First-principles data

Crystal & Space group & Case & Method & Result & measured \\
\hline
BaIPSr & R-3m & gap: G0W0, wavelength: 450, thickness: 500 & r²SCAN with independent particles and G0W0's gap & spread of the onset of absorption between polarisations 0.11 eV; absorption coefficient at 450 nm 7.60 per μm; limiting solar efficiency of a film 500 nm thick 12.5 %; electronic permittivity by independent particles 4.98 & - \\
As$_{2}$Cd & Pna2$_{1}$ & gap: HSE06, wavelength: 589, thickness: 500 & r²SCAN+rVV10 with independent particles and HSE06's gap & spread of the onset of absorption between polarisations 0.31 eV; absorption coefficient at 589 nm 11.94 per μm; limiting solar efficiency of a film 500 nm thick 26.5 %; electronic permittivity by independent particles 10.11 & As2Cd (I4122): electronic permittivity = 10 (high-frequency reflectivity) \\
vacancy-ordered double perovskite Br$_{6}$HfRb$_{2}$ & - & gap: HSE06, wavelength: 589, thickness: 500 & r²SCAN+rVV10 with independent particles and HSE06's gap & spread of the onset of absorption between polarisations 0.00 eV; absorption coefficient at 589 nm 0.00 per μm; electronic permittivity by independent particles 3.53; Abbe number 21.9 & - \\
O$_{4}$SZn & I-4 & gap: HSE06, wavelength: 589, thickness: 500 & r²SCAN with independent particles and HSE06's gap & spread of the onset of absorption between polarisations 0.03 eV; absorption coefficient at 589 nm 0.00 per μm; electronic permittivity by independent particles 2.35; Abbe number 74.6 & - \\
Cl$_{3}$Pd & C2/c & gap: HSE06, wavelength: 589, thickness: 500 & r²SCAN+rVV10 with independent particles and HSE06's gap & spread of the onset of absorption between polarisations 0.11 eV; absorption coefficient at 589 nm 69.83 per μm; limiting solar efficiency of a film 500 nm thick 27.5 %; electronic permittivity by independent particles 12.53 & - \\
CaCu$_{2}$La$_{2}$O$_{6}$ & I4/mmm & gap: HSE06, wavelength: 589, thickness: 500 & r²SCAN with independent particles and HSE06's gap & spread of the onset of absorption between polarisations 0.00 eV; absorption coefficient at 589 nm 0.00 per μm; limiting solar efficiency of a film 500 nm thick 1.2 %; electronic permittivity by independent particles 5.27; Abbe number 9.7 & - \\
LuAlO3 & Pnma & gap: G0W0, wavelength: 589, thickness: 500 & r²SCAN with independent particles and G0W0's gap & spread of the onset of absorption between polarisations 0.04 eV; absorption coefficient at 589 nm 0.00 per μm; electronic permittivity by independent particles 3.50; Abbe number 78.7 & - \\
NaPZn & P4/nmm & gap: HSE06, wavelength: 589, thickness: 500 & r²SCAN with independent particles and HSE06's gap & spread of the onset of absorption between polarisations 0.44 eV; absorption coefficient at 589 nm 0.01 per μm; limiting solar efficiency of a film 500 nm thick 12.2 %; electronic permittivity by independent particles 7.84 & - \\